Computed values

compound & case & theory & remark & result \\
\hline
amorphous gallium-zinc oxide (1:2 Ga:Zn) & Zn atom (bonded to 4 O at 1.91 to 2.12 Å), quenched sample no. 2, free of defects & HSE06 on r2SCAN geometries & such values missed their lab check; a learned potential made the glass & quadrupole coupling C_Q of ⁶⁷Zn 30.0 MHz \\
amorphous InGaZnO4 of low density (5.53 g/cm³) & Zn atom (with a share of the trapped electrons; neighbours O at 2.03, 2.05 and 2.09 Å; nearest metal In at 2.57 Å; 2.01 Å from the defect) at an O vacancy holding one H (charge -1; as H on metal; the missing O was bonded to 3 In and 1 Zn; nearest metals In at 1.7 Å, Zn at 2.0 Å, In at 2.5 Å, In at 2.7 Å and In at 2.8 Å) & LAK on r2SCAN geometries & such values missed their lab check; a learned potential made the glass; it may ionize in a larger cell; metals trap two of the electrons, and in HSE06 such forms are almost never as stable as charge +1 & quadrupole coupling C_Q of ⁶⁷Zn 18.2 MHz; field-gradient asymmetry η 0.56 \\
amorphous oxide with a metal composition of In:Ga:Zn = 1:3:6 & Zn atom (bonded to 4 O at 1.89 to 2.07 Å), quenched sample no. 2, free of defects & LAK on r2SCAN geometries & such values missed their lab check; a learned potential made the glass & quadrupole coupling C_Q of ⁶⁷Zn 25.8 MHz \\
amorphous oxide with a metal composition of In:Ga:Zn = 3:1:2 & Zn atom (bonded to 4 O at 1.91 to 2.00 Å) (the higher in coupling of 2 such), quenched sample no. 1, free of defects & HSE06 on r2SCAN geometries & such values missed their lab check; a learned potential made the glass & quadrupole coupling C_Q of ⁶⁷Zn 20.9 MHz \\
amorphous gallium-zinc oxide (1:1 Ga:Zn) & Zn atom (bonded to 3 O at 1.88 to 1.99 Å), quenched sample no. 2, free of defects & LAK on r2SCAN geometries & such values missed their lab check; a learned potential made the glass & quadrupole coupling C_Q of ⁶⁷Zn 44.6 MHz \\
amorphous indium-zinc oxide (1:1 In:Zn) & Zn atom (bonded to 4 O; 3.55 Å from the defect) at an O vacancy holding one H (charge -1; as H on metal; the missing O was bonded to 2 In and 1 Zn; nearest metals In at 1.9 Å, Zn at 2.1 Å, In at 2.2 Å, In at 3.2 Å and Zn at 3.6 Å) & LAK on r2SCAN geometries & such values missed their lab check; a learned potential made the glass; the structure isn't a minimum in HSE06; it may ionize in a larger cell; metals trap two of the electrons, and in HSE06 such forms are almost never as stable as charge +1 & quadrupole coupling C_Q of ⁶⁷Zn -10.2 MHz \\
amorphous oxide with a metal composition of In:Ga:Zn = 1:1:4 & Zn atom (bonded to 4 O; 3.70 Å from the defect) at an O vacancy (charge 0; the missing O was bonded to 4 Zn; nearest metals Zn at 1.5 Å, Zn at 1.8 Å, Zn at 1.9 Å, Zn at 3.2 Å and Zn at 3.3 Å) & LAK on r2SCAN geometries & such values missed their lab check; a learned potential made the glass; the sign means little, as η is near 1 & quadrupole coupling C_Q of ⁶⁷Zn -14.0 MHz \\
amorphous oxide with a metal composition of In:Ga:Zn = 1:1:2 & Zn atom (bonded to 4 O at 1.91 to 2.10 Å), quenched sample no. 2, free of defects & LAK on r2SCAN geometries & such values missed their lab check; a learned potential made the glass & quadrupole coupling C_Q of ⁶⁷Zn 37.6 MHz \\
amorphous oxide with a metal composition of In:Ga:Zn = 5:1:6 & Zn atom (bonded to 3 O; to 4 O without the defect; 3.43 Å from the defect) at interstitial H (charge -1; as a hydroxyl; nearest metals Zn at 2.4 Å, Ga at 2.5 Å, Zn at 2.6 Å, In at 2.8 Å and In at 3.0 Å) & HSE06 on r2SCAN geometries & such values missed their lab check; a learned potential made the glass; it may ionize in a larger cell; metals trap two of the electrons, and in HSE06 such forms are almost never as stable as charge +1 & quadrupole coupling C_Q of ⁶⁷Zn 17.3 MHz \\
amorphous oxide with a metal composition of In:Ga:Zn = 2:1:1 & Zn atom (bonded to 4 O; 3.53 Å from the defect) at an O vacancy holding one H (charge +1; as H on metal; the missing O was bonded to 1 In, 1 Ga and 1 Zn; nearest metals Ga at 1.8 Å, In at 2.3 Å, Zn at 2.6 Å, Ga at 3.3 Å and Zn at 3.5 Å) & HSE06 on r2SCAN geometries & such values missed their lab check; a learned potential made the glass & quadrupole coupling C_Q of ⁶⁷Zn -40.5 MHz \\
amorphous oxide with a metal composition of In:Ga:Zn = 2:1:3 & Zn atom (bonded to 5 O; to 4 O without the defect; 3.77 Å from the defect) at an O vacancy (charge 0; the missing O was bonded to 2 In and 2 Zn; nearest metals Zn at 1.6 Å, In at 1.7 Å, In at 2.4 Å, Zn at 2.4 Å and Zn at 3.7 Å) & HSE06 on r2SCAN geometries & such values missed their lab check; a learned potential made the glass & quadrupole coupling C_Q of ⁶⁷Zn -17.7 MHz \\
amorphous indium-zinc oxide (1:2 In:Zn) & Zn atom (bonded to 4 O; 3.52 Å from the defect) at an O vacancy holding one H (charge +1; as H on metal; the missing O was bonded to 2 In and 2 Zn; nearest metals Zn at 2.0 Å, Zn at 2.1 Å, In at 2.1 Å, In at 2.4 Å and Zn at 3.4 Å) & LAK on r2SCAN geometries & such values missed their lab check; a learned potential made the glass & quadrupole coupling C_Q of ⁶⁷Zn -16.7 MHz \\
amorphous oxide with a metal composition of In:Ga:Zn = 2:1:2 & Zn atom (bonded to 3 O and 1 H; to 4 O without the defect; 1.87 Å from the defect) at an O vacancy holding one H (charge -1; as H on metal; the missing O was bonded to 1 In, 1 Ga and 1 Zn; nearest metals Ga at 1.9 Å, Zn at 1.9 Å, In at 2.2 Å, In at 3.5 Å and Ga at 3.5 Å) & HSE06 on r2SCAN geometries & such values missed their lab check; a learned potential made the glass; it may ionize in a larger cell; metals trap two of the electrons, and in HSE06 such forms are almost never as stable as charge +1; the sign means little, as η is near 1 & quadrupole coupling C_Q of ⁶⁷Zn 29.2 MHz \\
amorphous oxide with a metal composition of In:Ga:Zn = 4:1:1 & Zn atom (bonded to 4 O; to 5 O without the defect; 2.09 Å from the defect) at an O vacancy (charge +2; the missing O was bonded to 3 In and 1 Zn; nearest metals Zn at 2.1 Å, In at 2.4 Å, In at 2.7 Å, In at 2.8 Å and Ga at 3.2 Å) & r2SCAN & such values missed their lab check; a learned potential made the glass; includes a lasting rearrangement of the glass & quadrupole coupling C_Q of ⁶⁷Zn 19.7 MHz; field-gradient asymmetry η 0.74 \\
amorphous indium-zinc oxide (1:3 In:Zn) & Zn atom (bonded to 5 O; to 4 O without the defect; 3.03 Å from the defect) at interstitial H (charge -1; as H on metal; nearest metals Zn at 1.6 Å, Zn at 1.9 Å, In at 2.9 Å, Zn at 3.0 Å and Zn at 3.0 Å) & LAK on r2SCAN geometries & such values missed their lab check; a learned potential made the glass; usually not the lowest form at this charge & quadrupole coupling C_Q of ⁶⁷Zn -18.8 MHz \\
amorphous In-Ga-Zn oxide (In:Ga:Zn = 5:1:3) & Zn atom (bonded to 4 O at 1.98 to 2.04 Å), defect-free, quenched sample 3 & LAK on r2SCAN geometries & such values missed their lab check; a learned potential made the glass & quadrupole coupling C_Q of ⁶⁷Zn 25.2 MHz \\